Heusler GaNi$_{2}$Sc, neutral Ni on the Sc site (Ni$_{Sc}$), 32-atom supercell, elemental reference states | DFT-r2SCAN | energy of formation 1.67 eV
tetragonal BiCuPd$_{6}$ in P4/mmm, neutral Pd vacancy (V$_{Pd}$) (next to 4 Cu and 8 Pd), 32-atom supercell, elemental reference states | DFT-r2SCAN | energy of formation 1.28 eV
hexagonal Mo$_{3}$S$_{6}$Se$_{2}$V in P$\bar{6}$m2, neutral H interstitial defect (H$_{i}$), 36-atom supercell, elemental reference states | DFT-r2SCAN (remark: doubtful: it includes the strain energy of another functional's geometry) | energy of formation 0.02 eV
orthorhombic ordered Si$_{0.5}$Ge$_{0.5}$ in Amm2, neutral Si vacancy (V$_{Si}$) (next to 3 Ge and 1 Si), (10$\bar{1}$0) biaxial strain ε = +1.5%, 32-atom cell, Ge-rich limit | PET-OMat-S (machine-learned potential) | energy of formation 2.71 eV
rhombohedral Co$_{3}$Mn$_{4}$ in R$\bar{3}$, neutral Mn on the Co site (Mn$_{Co}$), supercell of 28 atoms, under cobalt-rich conditions | DFT-PBEsol (remark: doubtful) | energy of formation 0.08 eV
monoclinic Br$_{2}$Se$_{2}$Zr in C2/m, neutral Se self-interstitial (Se$_{i}$), 30-atom supercell, elemental reference states | MACE-MPA-0+D3(BJ) (machine-learned potential) | energy of formation 0.54 eV
monoclinic MgO$_{8}$Si$_{2}$Zn$_{3}$ in C2, neutral O vacancy (V$_{O}$) (site 1 of 4), 28-atom supercell, elemental reference states | SCAN+rVV10 (remark: doubtful: it includes the strain energy of another functional's geometry) | energy of formation 5.98 eV
rhombohedral C$_{3}$Nb$_{5}$Ta in R3, neutral Ta self-interstitial (Ta$_{i}$), 36-atom supercell, elemental reference states | DFT-PBEsol | energy of formation 6.99 eV
rhombohedral CdSe$_{7}$Zn$_{6}$ in R3m, neutral Cd on the Zn site (Cd$_{Zn}$) (site 3 of 6), 42-atom supercell, elemental reference states | DFT (LDA) (remark: doubtful: it includes the strain energy of another functional's geometry) | energy of formation 0.20 eV
trigonal Cd$_{5}$S$_{5}$TeZn in P3m1, neutral S vacancy (V$_{S}$) (site 2 of 5), 36-atom supercell, elemental reference states | DFT-HSE06 (remark: doubtful: it includes the strain energy of another functional's geometry) | energy of formation 3.13 eV
monoclinic C$_{2}$Hf$_{3}$N$_{2}$Ti in C2/m, neutral Hf vacancy (V$_{Hf}$) (site 3 of 4), 48-atom supercell, elemental reference states | DFT-r2SCAN | energy of formation 2.54 eV
Pd6Ga8Al in R-3, neutral Ga interstitial, 30-atom cell, from the pure elements | r2SCAN+SOC (remark: doubtful: it includes the strain energy of another functional's geometry) | energy of formation 1.31 eV
Ca3LaSn12 in P4/mmm, neutral Sn vacancy (site 1 of 5), 32-atom cell, from the pure elements | DFT-PBEsol | energy of formation 0.99 eV
MgB2GeO6 in R-3, neutral O vacancy, 40-atom cell, from the pure elements | DFT-HSE06 | energy of formation 5.80 eV
Ti12AgZn3 in P4/mmm, neutral Ti vacancy (site 4 of 5), 32-atom cell, from the pure elements | PET-OMat-S (machine-learned potential) | energy of formation 1.83 eV
hexagonal Al$_{3}$Au$_{7}$ in P6$_{3}$mc, neutral Au vacancy (V$_{Au}$) (7-fold site), supercell of 40 atoms, under aluminum-rich conditions | DFT-r2SCAN | energy of formation 0.41 eV
Sr3Ta4O12 in Im-3, neutral Ta vacancy, 38-atom cell, from the pure elements | DFT-r2SCAN | energy of formation 6.25 eV
K2Li2SSe in P4mm, neutral S-on-Se antisite, 24-atom cell, from the pure elements | SCAN (remark: doubtful: it includes the strain energy of another functional's geometry) | energy of formation -0.19 eV
tetragonal AlBaFSi in P4/nmm, neutral Si vacancy (V$_{Si}$), 32-atom supercell, elemental reference states | DFT-r2SCAN (remark: doubtful) | energy of formation 1.55 eV
tetragonal Pd$_{2}$V$_{3}$ in I4/mmm, neutral O interstitial defect (O$_{i}$), 25-atom supercell, elemental reference states | DFT-r2SCAN | energy of formation -0.53 eV
In5GaP4As2 in P3m1, neutral As-on-P antisite (site 2 of 4), 36-atom cell, from the pure elements | DFT-HSE06 (remark: doubtful: it includes the strain energy of another functional's geometry) | energy of formation -0.05 eV
tetragonal Cu$_{5}$Ga$_{2}$Mg in P4/mmm, neutral Cu vacancy (V$_{Cu}$) (14-fold site), 32-atom supercell, elemental reference states | DFT-PBEsol | energy of formation 0.37 eV
La3Zn2Ga in Cmmm, neutral Ga vacancy, 24-atom cell, from the pure elements | DFT-r2SCAN | energy of formation 1.47 eV
orthorhombic CaO$_{6}$PbTi$_{2}$ in Amm2, neutral O vacancy (V$_{O}$) (site 3 of 4), 30-atom supercell, elemental reference states | SCAN+rVV10 (remark: doubtful: it includes the strain energy of another functional's geometry) | energy of formation 5.72 eV
tetragonal Al$_{4}$CuIr$_{3}$ in P4/mmm, neutral Ir vacancy (V$_{Ir}$) (site 1 of 2), 32-atom supercell, elemental reference states | DFT-HSE06 (remark: doubtful: it includes the strain energy of another functional's geometry) | energy of formation 2.20 eV
monoclinic alumina (Al$_{2}$O$_{3}$) in Cm, neutral O vacancy (V$_{O}$) (3-fold site), supercell of 30 atoms, under oxygen-rich conditions | DFT-HSE06 (remark: doubtful: it includes the strain energy of another functional's geometry) | energy of formation 6.93 eV
ScIn6GaN8 in Pm, neutral N interstitial, 32-atom cell, from the pure elements | r2SCAN+D3(BJ) (remark: doubtful: it includes the strain energy of another functional's geometry) | energy of formation 1.76 eV
monoclinic Al$_{2}$Ga$_{3}$P$_{3}$Sb$_{2}$ in Cm, neutral P on the Al site (P$_{Al}$), 30-atom supercell, elemental reference states | DFT (LDA) (remark: doubtful: it includes the strain energy of another functional's geometry) | energy of formation 2.59 eV
orthorhombic CdO$_{2}$Sn in Pmm2, neutral Cd on the Sn site (Cd$_{Sn}$) (site 1 of 2), 24-atom supercell, elemental reference states | HSE06+D3(BJ) (remark: doubtful: it includes the strain energy of another functional's geometry) | energy of formation 1.49 eV
hexagonal Hf$_{2}$Sb$_{3}$Zr$_{3}$ in P6$_{3}$/mcm, neutral Sb self-interstitial (Sb$_{i}$), 32-atom supercell, elemental reference states | SevenNet-l3i5 (machine-learned potential) | energy of formation -0.83 eV
tetragonal AsCa$_{2}$K$_{2}$P in P4mm, neutral H interstitial defect (H$_{i}$), 24-atom supercell, elemental reference states | DFT (LDA) (remark: doubtful: it includes the strain energy of another functional's geometry) | energy of formation 1.03 eV
rhombohedral As$_{7}$Ga$_{6}$In in R3m, neutral As vacancy (V$_{As}$) (site 6 of 7), 42-atom supercell, elemental reference states | DFT-HSE06 (remark: doubtful: it includes the strain energy of another functional's geometry) | energy of formation 3.66 eV